{"formula": "hexagonal Tb₃CuSnS₇", "sg": "No. 173", "xc": "r²SCAN", "hole effective mass m_h* in the (001) plane [mₑ]": 1.0, "c-axis hole effective mass [mₑ]": 2.7}
{"formula": "MgAl4S7", "sg": "Pmn21", "xc": "r²SCAN", "c-axis hole effective mass [mₑ]": 0.83, "hole effective mass along the a axis [mₑ]": 7.4, "hole effective mass along the b axis [mₑ]": 30}
{"formula": "triclinic C₂₂H₁₀Br₂F₄", "sg": "No. 2", "xc": "r2SCAN+rVV10", "effective mass of holes at an angle of 19° to [011] [mₑ]": 7.2, "effective mass of holes at an angle of 19° to [101] [mₑ]": 19, "m* of holes at 19° from the normal to (100) [mₑ]": 43}
{"formula": "ZnAlAsSe", "sg": "R3m", "xc": "r²SCAN", "hole effective mass m_h* in the (001) plane [mₑ]": 0.40, "c-axis hole effective mass [mₑ]": 1.6}
{"formula": "monoclinic SmPtF₇", "sg": "No. 14", "xc": "r²SCAN", "m* of holes at 7° from the normal to (100) [mₑ]": 5.5, "hole effective mass along the b axis [mₑ]": 10, "effective mass of holes at 7° to the c-axis [mₑ]": 13}
{"formula": "jamesonite Pb₄FeSb₆S₁₄", "xc": "r²SCAN", "hole effective mass along the a axis [mₑ]": 3.8}
{"formula": "monoclinic NpZrN₂Te", "sg": "No. 11", "xc": "r²SCAN", "hole effective mass along the b axis [mₑ]": 0.33, "effective mass of holes at an angle of 4° to [101] [mₑ]": 1.0, "effective mass of holes at an angle of 11° to [101̄] [mₑ]": 5.0}
{"formula": "Al2(AsO4)(OH)3", "sg": "C2/m", "xc": "r²SCAN", "hole effective mass along the b axis [mₑ]": 1.8, "m_h* (15° from a) [mₑ]": 3.8, "hole effective mass at 15° from the normal to the ab plane [mₑ]": 21}
{"formula": "monoclinic C₁₅H₁₂N₂O₂S", "sg": "No. 4", "xc": "r2SCAN+rVV10", "hole effective mass along the b axis [mₑ]": 19}
{"formula": "triclinic Sr₁₂Ti₈O₂₇", "sg": "No. 2", "xc": "r2SCAN+U", "hole effective mass along [110] [mₑ]": 0.40, "effective mass of holes at an angle of 9° to [11̄0] [mₑ]": 5.5}
{"formula": "monoclinic Cs₃AlAs₂", "sg": "No. 14", "xc": "r2SCAN+rVV10", "c-axis hole effective mass [mₑ]": 4.7, "hole effective mass along the b axis [mₑ]": 5.3}
{"formula": "KMn(CO3)F", "sg": "P-6c2", "xc": "r2SCAN+U", "hole effective mass m_h* in the (001) plane [mₑ]": 26, "c-axis hole effective mass [mₑ]": 3.3}
{"formula": "monoclinic Rb₃VO₃S", "sg": "No. 11", "xc": "r²SCAN", "hole effective mass along the b axis [mₑ]": 6.3, "m_h* (21° from a) [mₑ]": 48}
{"formula": "monoclinic C₅H₆OS₂", "sg": "No. 14", "xc": "r2SCAN+rVV10", "m_h* (6° from a) [mₑ]": 8.5, "hole effective mass at 6° from the normal to the ab plane [mₑ]": 14, "hole effective mass along the b axis [mₑ]": 17}
{"formula": "rhombohedral K₄La₃ScS₈", "sg": "No. 166", "xc": "r2SCAN+rVV10", "hole effective mass m_h* in the (001) plane [mₑ]": 0.93, "c-axis hole effective mass [mₑ]": 3.9}
{"formula": "orthorhombic RbBa₂RuO₅", "sg": "No. 71", "xc": "r²SCAN", "c-axis hole effective mass [mₑ]": 7.7, "hole effective mass along the a axis [mₑ]": 8.2, "hole effective mass along the b axis [mₑ]": 16}
{"formula": "monoclinic Na₂SrNpO₄", "sg": "No. 10", "xc": "r²SCAN", "hole effective mass along the b axis [mₑ]": 2.5, "c-axis hole effective mass [mₑ]": 17}
{"formula": "monoclinic Li₃SmY₂Se₆", "sg": "No. 12", "xc": "r²SCAN", "out-of-plane hole effective mass (⊥ ab) [mₑ]": 0.35, "hole effective mass along the b axis [mₑ]": 1.9, "hole effective mass along the a axis [mₑ]": 1.9}
{"formula": "triclinic C₃₆H₂₉N₃O₈", "sg": "No. 1", "xc": "r2SCAN+rVV10", "effective mass of holes at an angle of 6° to [11̄1̄] [mₑ]": 37}
{"formula": "trigonal KYGeCl₆", "sg": "No. 163", "xc": "r2SCAN+rVV10", "hole effective mass m_h* in the (001) plane [mₑ]": 16, "c-axis hole effective mass [mₑ]": 27}
{"formula": "triclinic ZnIn₂TeSe₃", "sg": "No. 1", "xc": "r2SCAN+rVV10", "effective mass of holes at an angle of 6° to [111̄] [mₑ]": 0.17, "effective mass of holes at an angle of 19° to [111] [mₑ]": 1.1, "effective mass of holes at an angle of 19° to [11̄0] [mₑ]": 2.8}
{"formula": "In2SiClF5", "sg": "I4mm", "xc": "r²SCAN", "hole effective mass m_h* in the (001) plane [mₑ]": 0.81, "c-axis hole effective mass [mₑ]": 5.9}
{"formula": "monoclinic C₁₄H₉ClN₂", "sg": "No. 4", "xc": "r2SCAN+rVV10", "hole effective mass along the b axis [mₑ]": 2.9, "m* of holes at 14° from the normal to (100) [mₑ]": 6.5, "effective mass of holes at 14° to the c-axis [mₑ]": 40}
{"formula": "monoclinic Na₂(HPO₃F)₂·5H₂O", "sg": "No. 15", "xc": "r2SCAN+rVV10", "effective mass of holes at 17° to the c-axis [mₑ]": 8.2, "hole effective mass along the b axis [mₑ]": 25, "m* of holes at 17° from the normal to (100) [mₑ]": 43}
{"formula": "monoclinic C₁₀H₁₀ClNO₃", "sg": "No. 4", "xc": "r2SCAN+rVV10", "effective mass of holes at 9° to the c-axis [mₑ]": 1.5, "hole effective mass along the b axis [mₑ]": 3.2, "m* of holes at 9° from the normal to (100) [mₑ]": 14}
{"formula": "orthorhombic Tl₂Cu₂S₃", "sg": "No. 62", "xc": "r²SCAN", "hole effective mass along the b axis [mₑ]": 0.52, "c-axis hole effective mass [mₑ]": 24, "hole effective mass along the a axis [mₑ]": 29}
{"formula": "rhombohedral SrLaSbTe", "sg": "No. 160", "xc": "r2SCAN+rVV10", "hole effective mass m_h* in the (001) plane [mₑ]": 0.58, "c-axis hole effective mass [mₑ]": 0.69}
{"formula": "trigonal CsTlMoCl₆", "sg": "No. 149", "xc": "r2SCAN+U+rVV10", "hole effective mass m_h* in the (001) plane [mₑ]": 1.5}
{"formula": "tetragonal Sr₃CdF₈", "sg": "No. 139", "xc": "r²SCAN", "hole effective mass m_h* in the (001) plane [mₑ]": 4.2, "c-axis hole effective mass [mₑ]": 11}
{"formula": "orthorhombic MnWO₃F₂", "sg": "No. 63", "xc": "r2SCAN+U", "hole effective mass along the b axis [mₑ]": 4.3, "c-axis hole effective mass [mₑ]": 5.3, "hole effective mass along the a axis [mₑ]": 14}
{"formula": "Ag2HgF4", "sg": "Imma", "xc": "r²SCAN", "hole effective mass along the a axis [mₑ]": 3.9, "c-axis hole effective mass [mₑ]": 4.2, "hole effective mass along the b axis [mₑ]": 22}
{"formula": "monoclinic Rb₂TeF₇", "sg": "No. 15", "xc": "r²SCAN", "hole effective mass along the b axis [mₑ]": 7.1, "m* of holes at 18° from the normal to (100) [mₑ]": 23, "effective mass of holes at 18° to the c-axis [mₑ]": 32}